Calculated properties

CoTi3Cu4 (space group P4mm) was studied in OFR2, where its density of states within about 0.2 eV of the Fermi level equals 0.985 states/eV per atom.
Within r²SCAN+D3(BJ), TiSe2 (space group R-3m) (biaxially strained by +1.6% in the (0001) plane) (remark: doubtful: the average over energy may be far from the value at the Fermi level itself, and can even change the other way) is found to have a density of states within about 0.2 eV of the Fermi level of 0.181 states/eV per atom.